With HSE06, we obtain for alpha-KAlH4 a calculated electronic band gap of 6.22 eV.
Calculations on La2YCuO5 [P-6m2, #187] with r²SCAN yield a mean atomic volume of 17.3 Å³/atom.
With r2SCAN+U, we obtain for Mo2NF3 [Amm2, #38] a shear modulus μ of 33 GPa and a Young's modulus of 92 GPa.
With r2SCAN+rVV10, we obtain for BiSb2S5 [P-1, #2] a mean atomic volume of 24.7 Å³/atom.